Simulation summary

When Sn-site Pb in Sc2Pd2Sn [P4/mbm, No. 127] (on 1 of 6 sublattice sites) is calculated with optPBE-vdW, the density of states within about 0.4 eV of the Fermi energy is 0.598 states/eV per atom.
When Ge-site Ir in Ti4Co7Ge6 [Im-3m, No. 229] (on 1 of 12 sublattice sites) is calculated with r2SCAN+rVV10, the density of states within about 0.4 eV of the Fermi energy is 0.576 states/eV per atom.
We ran optPBE-vdW on Zn substituting for Mo in A15 Mo3Ge [Pm-3n] (1 in 24) and found that its density of states within about 0.4 eV of the Fermi energy is 0.553 states/eV per atom.
When Au-site Ag in Mg4AuZn3 [R-3m, No. 166] (on 1 of 4 sublattice sites) is calculated with HSE06, the density of states within about 0.4 eV of the Fermi energy is 0.270 states/eV per atom.
We ran r²SCAN on a neutral Pd-on-Mg antisite (site 4 of 4) in Mg3Pd [P6_3cm, No. 185] (24 atoms/cell) and found that its density of states within about 0.4 eV of the Fermi energy is 0.405 states/eV per atom.
We ran LDA on Sn-site Sb (next to 1 Ge, 1 Si and 2 Sn) in SnGe2Si4 [P1, No. 1] (on 1 of 4 sublattice sites) and found that its density of states within about 0.4 eV of the Fermi energy is 0.194 states/eV per atom.
When BaYZn2Ge2 [P6_3/mmc, No. 194] is calculated with r²SCAN, the density of states within about 0.4 eV of the Fermi energy is 0.480 states/eV per atom.
We ran BLYP on Ni-site Sb in A15 V3Ni (x_Sb = 25%) and found that its density of states within about 0.4 eV of the Fermi energy is 1.409 states/eV per atom.
We ran HSE06 on a neutral S vacancy (next to 1 Ni) in a sheet of NiTa2S6 (27-atom cell) and found that its density of states within about 0.4 eV of the Fermi energy is 0.103 states/eV per atom, its degree of spin polarisation around EF is 18.41 % and its maximum local spin moment is 0.795 μB.
When Zr2Ti2NbN5 [R3m, No. 160] is calculated with r2SCAN+SOC, the density of states within about 0.4 eV of the Fermi energy is 0.390 states/eV per atom.
When a neutral La vacancy in La3VAlS7 [P63] (24-atom cell) is calculated with PBEsol (remark: not the ground state; doubtful: the moment doesn't fit the electron count, so bands are partly filled on this k-mesh), the density of states within about 0.4 eV of the Fermi energy is 0.273 states/eV per atom, the degree of spin polarisation around EF is 60.59 %, the net μ_spin per cell is 2.648 μB and the maximum local spin moment is 1.200 μB.
We ran PBEsol on SrHf7C8 [P4/mmm] (far pair) and found that its density of states within about 0.4 eV of the Fermi energy is 0.278 states/eV per atom.
We ran vdW-DF2 on Sr2AgCu3P4 [P-4m2, No. 115] and found that its density of states within about 0.4 eV of the Fermi energy is 0.358 states/eV per atom.
When Pd8Ag5Au [C2/m, No. 12] is calculated with PBEsol, the density of states within about 0.4 eV of the Fermi energy is 0.947 states/eV per atom and the ΔH_mix relative to Pd4Au3 (Immm) and Pd4Ag3 (Immm) is -3.616 meV/atom.
When Zn-site Cd in ordered Mg0.6Zn0.4 [C2/m, No. 12] (on 1 of 12 sublattice sites) is calculated with HISS, the density of states within about 0.4 eV of the Fermi energy is 0.254 states/eV per atom.
When La2Ni2GeAs [Amm2, No. 38] is calculated with r²SCAN, the density of states within about 0.4 eV of the Fermi energy is 0.651 states/eV per atom.